First-principles data

Compound, System, Functional, Remark, Mass-weighted lattice relaxation ΔQ between the +5 and +4 charge states [amu^½ Å], Largest atomic displacement between the +5 and +4 charge states [Å]
m-HfO₂, "Br incorporated on the O sublattice, 3-fold Hf-coordinated O site, mean distance 2.08 Å, total magnetic moment 0 μB for q = +5 and 1 μB for q = +4", DD-r2SCAN, it has rearranged away from the named sites; one charge is never the lowest (negative U); an unsure charge correction, 3.46, 0.49